At the HSE06+D3(BJ) level, W_Hf near the a-HfO2/monolayer WS2 interface (2.2 Å into the amorphous HfO2 from interface 1, at a site bonded to 7 O) (remark: one site in one model; shallow levels aren't counted; its depth differs with its charge) shows a lowest-energy charge state when the Fermi level lies at the monolayer WS2 valence-band edge of 2 e and a ground-state defect charge q with εF at the monolayer WS2 conduction-band minimum of 1 e.